DFT results

| formula | functional | remark | ε(0) |
|---|---|---|---|
| melt-quenched amorphous HfTaZrOx (Hf:Ta:Zr = 66:17:17) | r2SCAN meta-GGA | a learned potential made the glass | 20.2 |